First-principles data

* La2ZrNbGe2 [Immm, orthorhombic]: PBEsol+DMFT calculated bandgap energy 0.00 eV